Simulation summary

Compound & Space group & System & Method & Remark & Result & experiment \\
\hline
monoclinic Ba2OFAt & C2/m & La-for-Ba substitution (La_Ba) (5-fold site), site fraction 1/12 & r²SCAN0 & - & calculated largest Eg near the Fermi energy 3.740 eV; calculated electronic gap between occupied and empty levels 0.759 eV; net μ_spin per cell 1 Bohr magnetons & - \\
hexagonal YGaO3 & P63cm & - & HSE12 & - & calculated largest Eg near the Fermi energy 5.272 eV; calculated electronic gap between occupied and empty levels 5.272 eV & - \\
CdZn3S3Te & Cm & neutral Te interstitial, 32-atom cell & HSE & - & calculated largest Eg near the Fermi energy 1.351 eV; calculated electronic gap between occupied and empty levels 1.351 eV & - \\
monoclinic Mg2Zn2S3Se & Pm & P-for-S substitution (P_S) (site 1 of 3), site fraction 1/12 & DD-r²SCANH & - & calculated largest Eg near the Fermi energy 2.101 eV; calculated electronic gap between occupied and empty levels 1.762 eV; net μ_spin per cell 1 Bohr magnetons; highest spin magnetic moment among all atomic sites 0.320 Bohr magnetons & - \\
stannite-type copper zinc germanium sulfide & - & - & HSE & - & calculated largest Eg near the Fermi energy 1.698 eV; calculated electronic gap between occupied and empty levels 1.698 eV & band gap 2.25 eV (stannite, 300 K, direct) \\
spinel GeCu2O4 & I41/amd & Si substituting for Ge, 1 in 4 & GGA-PBEsol & doubtful: it relaxed to a cell whose proportions differ from the given one's by over 8% & calculated largest Eg near the Fermi energy 0.502 eV; calculated electronic gap between occupied and empty levels 0.000 eV & - \\
trigonal SnGe2SSe2 & P3m1 & - & r²SCAN & - & calculated largest Eg near the Fermi energy 0.287 eV; calculated electronic gap between occupied and empty levels 0.287 eV & - \\
triclinic In2Ga3Al3Sb8 & P1 & - & r²SCAN0 & - & calculated largest Eg near the Fermi energy 1.574 eV; calculated electronic gap between occupied and empty levels 1.574 eV & - \\
delta′-strontium metasilicate & - & - & RS-DDH & - & calculated largest Eg near the Fermi energy 8.154 eV; calculated electronic gap between occupied and empty levels 8.154 eV & - \\
monoclinic SiO2 (silica) & P2_1/c & B-for-Si substitution (B_Si) (site 3 of 4), site fraction 1/16 & DFT-LDA & - & calculated largest Eg near the Fermi energy 5.650 eV; calculated electronic gap between occupied and empty levels 0.107 eV & undoped SiO2 (quartz, P3121): band gap 9.0 eV (approximate) \\
monoclinic BaCa4Te5 & C2/m & neutral Te vacancy (V_Te) (next to 6 Ca), 30 atoms per supercell & HSE & doubtful: a hybrid seldom loses a moment, so this one has probably kept a false state from its start & calculated largest Eg near the Fermi energy 2.240 eV; net μ_spin per cell 0.000 Bohr magnetons; highest spin magnetic moment among all atomic sites 0.000 Bohr magnetons & - \\
monoclinic CdHgZn6Te8 & Cm & neutral Zn vacancy (V_Zn) (site 6 of 6), 32 atoms per supercell & r²SCAN & - & calculated largest Eg near the Fermi energy 1.229 eV; calculated electronic gap between occupied and empty levels 0.000 eV & - \\